First-principles data

crystal  symmetry  method  Fermi-level DOS projected onto Y 4d orbitals (per eV per Y atom)  Fermi-level DOS projected onto Bi 6s orbitals (per eV per Bi atom)  Fermi-level DOS projected onto Bi 6p orbitals (per eV per Bi atom)  Fermi-level DOS projected onto As 4s orbitals (per eV per As atom)  Fermi-level DOS projected onto As 4p orbitals (per eV per As atom)  Fermi-level DOS projected onto Te 5s orbitals (per eV per Te atom)
BiY6As2Te3  C2/m, #12  r²SCAN+rVV10  0.56  0.005  0.097  0.003  0.042  0.003